{"formula": "hexagonal intermetallic Pt2Sn3", "sg": "P6_3/mmc, hexagonal", "xc": "r2SCAN+rVV10", "density of states N(E) averaged over approximately E_F ± 0.2 eV [states/eV per atom]": 0.307}
{"formula": "trigonal manganese rhodium germanide Mn2Rh3Ge", "sg": "P-3m1, trigonal", "case": "P = 6 GPa", "xc": "DFT (r2SCAN)", "magnetic moment per atom [μB/atom]": 1.51}
{"formula": "orthorhombic intermetallic MoAgPt", "sg": "Cmmm, orthorhombic", "xc": "DFT (PBEsol)", "E_form [eV per atom]": 0.08}
{"formula": "rhombohedral Sn4SiGe3", "sg": "R3m, rhombohedral", "xc": "HLE17", "density of states N(E) averaged over approximately E_F ± 0.2 eV [states/eV per atom]": 0.096}
{"formula": "trigonal Pb5MgSeTe5", "sg": "P3m1, trigonal", "xc": "hybrid DFT (HSE06)", "mass density [g/cm^3]": 7.648, "mean nearest-neighbor separation [angstrom]": 3.140, "a-axis lattice constant [angstrom]": 4.485, "c-axis length [angstrom]": 22.15, "average distance from the Mg site to its 6 nearest neighbors [angstrom]": 2.981}
{"formula": "Ru4RhNi", "sg": "P3m1", "case": "at 5 GPa", "xc": "DFT (r2SCAN)", "density of states N(E) averaged over approximately E_F ± 0.2 eV [states/eV per atom]": 0.961}
{"formula": "K3Na6SbAs2O12", "sg": "I222", "xc": "DFT (PBEsol)", "E_form [eV per atom]": -1.72}
{"formula": "rhombohedral Sc2SbSe", "sg": "R-3m, rhombohedral", "xc": "MACE-MPA-0 (machine-learned potential)", "remark": "without LO-TO splitting", "highest-frequency Γ mode without LO–TO splitting [cm-1]": 182}
{"formula": "trigonal scandium silver selenide ScAgSe2", "sg": "P-3m1, trigonal", "case": "(10-10) in-plane biaxial strain of +1.5%", "xc": "DFT (r2SCAN)", "calculated band gap E_g [eV]": 0.91}
{"formula": "tetragonal intermetallic RuCo3Al4", "sg": "P4/mmm, tetragonal", "xc": "optPBE-vdW", "average volume per atom [Å^3/atom]": 12.2}
{"formula": "monoclinic scandium manganese chloride ScMnCl5", "sg": "C2/c, monoclinic", "case": "magnetic configuration: parallel", "xc": "LDA+U", "remark": "doubtful: it relaxed to a cell whose proportions differ from the given one's by over 8%", "largest local magnetic moment (spin contribution) [Bohr magnetons]": 4.515}
{"formula": "orthorhombic intermetallic CaPtAl2", "sg": "Cmcm, orthorhombic", "xc": "hybrid DFT (HSE06)", "density of states N(E) averaged over approximately E_F ± 0.2 eV [states/eV per atom]": 0.365}
{"formula": "InNbO4", "sg": "P2/c", "case": "+1.5% uniaxial strain along [010], other dimensions held", "xc": "DFT (PBEsol)", "remark": "doubtful", "direction-averaged hole mass m_h (harmonic mean) [m0]": 2.001}
{"formula": "trigonal lead bismuth oxide PbBi2O6", "sg": "P-31m, trigonal", "xc": "DFT (r2SCAN)", "electron effective mass [m0]": 0.39}
{"formula": "orthorhombic calcium lanthanum silver selenide Ca2LaAgSe4", "sg": "Cmmm, orthorhombic", "xc": "PET-OMAD-S (machine-learned potential)", "bulk modulus B [GPa]": 53}
{"formula": "trigonal intermetallic Pt2PdFe3", "sg": "P3m1, trigonal", "xc": "DFT (r2SCAN)", "density of states N(E) averaged over approximately E_F ± 0.2 eV [states/eV per atom]": 0.759, "spin polarisation near the Fermi level [%]": -57.51, "G_H [GPa]": 47.60, "isotropic Young's modulus in the Voigt–Reuss–Hill (VRH) scheme [GPa]": 132.4, "elastic constant C11 [GPa]": 303.7, "elastic constant C12 [GPa]": 168.8}